CdAuLi2 (space group No. 225), In substituting for Cd, on 1 of 8 sublattice sites by AM05 (remark: doubtful: it includes the strain energy of another functional's geometry) → energy of substitution -0.1 eV
MoWSeTe3 (space group No. 156), Bi substituting for Te (site 3 of 3), on 1 of 12 sublattice sites by rev-vdW-DF2 → energy of substitution 1.5 eV
HfZrTi2N4 (space group I-4m2), Bi substituting for Ti (site 2 of 2), 1 in 8 by r2SCAN (remark: doubtful: it includes the strain energy of another functional's geometry) → energy of substitution 8.0 eV
NbMo3Se8 (space group Pmm2), Cl substituting for Se (site 3 of 4), 1 in 16 by PBE+D3(BJ) → energy of substitution 0.2 eV
ZrHf3O8 (space group No. 38), Nb substituting for Hf (site 1 of 2), on 1 of 6 sublattice sites by PBE → energy of substitution 3.4 eV
HfSeTe (space group P3m1), As substituting for Se, 1 in 9 by PBE+D3(BJ) → energy of substitution 1.4 eV
NaAlGe (space group P4/nmm), Cu substituting for Ge, 1 in 8 by PET-MAD-S 1.6 (machine-learned potential) → energy of substitution 1.1 eV
body-centered cubic rubidium, substitutional Cs, on 1 of 32 sublattice sites by PBE → energy of substitution 0.0 eV
Al2Ga2InAs5 (space group No. 8), Si substituting for Ga (site 1 of 2), on 1 of 6 sublattice sites by PBEsol (remark: doubtful) → energy of substitution 1.2 eV
GaInSb2 (space group No. 1), Te substituting for Sb (next to 2 Ga and 2 In), on 1 of 18 sublattice sites by PET-OMat-S+D3(BJ) (machine-learned potential) → energy of substitution -0.2 eV
wurtzite magnesium telluride, I substituting for Te, on 1 of 18 sublattice sites by PBEsol (remark: doubtful) → energy of substitution 1.3 eV
Zn2Mg2SiGeS8 (space group No. 12), Li substituting for Zn, on 1 of 4 sublattice sites by r²SCAN+D3(BJ)-ATM (remark: doubtful: it includes the strain energy of another functional's geometry) → energy of substitution 0.1 eV